Computed values

We ran HSE12s on tetragonal AuBiF4 (I41/amd) (remark: without LO-TO splitting) and found that its highest zone-center phonon frequency is 419 cm-1. We ran r²SCAN on MoFeCoPb (F-43m) (remark: without LO-TO splitting) and found that its highest zone-center phonon frequency is 195 cm-1.